{"formula": "NbNi2Te2", "sg": "Pnma", "xc": "r2SCAN+rVV10", "formation enthalpy [eV per atom]": -0.40}
{"formula": "Ti3Cr2Tc2", "sg": "R-3m", "xc": "DFT-r2SCAN", "formation enthalpy [eV per atom]": -0.29}
{"formula": "BaSr2La3Te6", "sg": "P-4m2", "xc": "r2SCAN+rVV10", "formation enthalpy [eV per atom]": -1.91}
{"formula": "KSr2ZrCu3Zn", "sg": "P3m1", "xc": "r2SCAN+rVV10", "formation enthalpy [eV per atom]": -0.10}
{"formula": "HfTa2B2C2", "sg": "P6_3/mmc", "xc": "DFT-r2SCAN", "formation enthalpy [eV per atom]": -0.87}
{"formula": "Li2Mo2O7", "sg": "P-1", "xc": "r2SCAN+U+rVV10", "formation enthalpy [eV per atom]": -2.05}
{"formula": "TlNi15AlSi7O32", "sg": "Cm", "xc": "B3LYP", "formation enthalpy [eV per atom]": -2.05}
{"formula": "GaGe2As", "sg": "I-42d", "xc": "r2SCAN+rVV10", "formation enthalpy [eV per atom]": -0.05}
{"formula": "Y2Co3Al9", "sg": "Cmcm", "xc": "DFT-r2SCAN", "formation enthalpy [eV per atom]": -0.53}
{"formula": "Pt2B", "sg": "R3m", "xc": "DFT-r2SCAN", "formation enthalpy [eV per atom]": -0.21}
{"formula": "K2Sc6S9", "sg": "P-31m", "xc": "DFT-r2SCAN", "formation enthalpy [eV per atom]": -2.11}
{"formula": "CaGa15Sb15Te", "sg": "R3m", "xc": "r2SCAN+rVV10", "formation enthalpy [eV per atom]": -0.23}
{"formula": "SrLa2Cu2ZnTe3Se3", "sg": "Cm", "xc": "r2SCAN+rVV10", "formation enthalpy [eV per atom]": -1.30}
{"formula": "KTaSe2", "sg": "P6_3/mmc", "xc": "r2SCAN+rVV10", "formation enthalpy [eV per atom]": -1.09}
{"formula": "KInZr2Te4", "sg": "R-3m", "xc": "DFT-r2SCAN", "formation enthalpy [eV per atom]": -0.93}
{"formula": "Mg21Ti6O26", "sg": "Fm-3m", "xc": "DFT-r2SCAN", "formation enthalpy [eV per atom]": -2.84}
{"formula": "Cs2WNBr5", "sg": "I4mm", "xc": "DFT-HSE06", "formation enthalpy [eV per atom]": -1.10}
{"formula": "TiFeGe", "sg": "Pnma", "xc": "DFT-r2SCAN", "formation enthalpy [eV per atom]": -0.51}
{"formula": "Zn3V2O8", "sg": "P-1", "xc": "DFT-r2SCAN", "formation enthalpy [eV per atom]": -2.13}
{"formula": "Ru2GaGe", "sg": "Fm-3m", "xc": "DFT-r2SCAN", "formation enthalpy [eV per atom]": -0.30}
{"formula": "LuAgSe2", "sg": "Pnma", "xc": "DFT-r2SCAN", "formation enthalpy [eV per atom]": -1.35}
{"formula": "BiSbO3", "sg": "Pnma", "xc": "r2SCAN+D4", "formation enthalpy [eV per atom]": -1.39}
{"formula": "Li2CaMgAl2N4", "sg": "P-1", "xc": "DFT-r2SCAN", "formation enthalpy [eV per atom]": -1.15}
{"formula": "Y4Zr3N8", "sg": "P4_132", "xc": "DFT-r2SCAN", "formation enthalpy [eV per atom]": -1.87}
{"formula": "Na2Co5O10", "sg": "P1", "xc": "r2SCAN+U+rVV10", "formation enthalpy [eV per atom]": -1.22}
{"formula": "KW2O4F5", "sg": "P2/c", "xc": "HSE06+D3", "formation enthalpy [eV per atom]": -2.51}
{"formula": "(H3O)Ti2O3(HF)F3·2H2O", "sg": "P2_1", "xc": "r2SCAN+rVV10", "formation enthalpy [eV per atom]": -2.02}
{"formula": "YAgPoO", "sg": "P4/nmm", "xc": "DFT-r2SCAN", "formation enthalpy [eV per atom]": -1.91}
{"formula": "LiTaMo3S8", "sg": "P6_3/mmc", "xc": "DFT-r2SCAN", "formation enthalpy [eV per atom]": -1.14}
{"formula": "Ag2ZrO4", "sg": "I4_1/a", "xc": "DFT-r2SCAN", "formation enthalpy [eV per atom]": -1.58}
{"formula": "CaIn2Te2Se2", "sg": "R-3m", "xc": "HSE06+D3", "formation enthalpy [eV per atom]": -0.96}
{"formula": "Ni2AlSi", "sg": "P4/mmm", "xc": "DFT-r2SCAN", "formation enthalpy [eV per atom]": -0.54}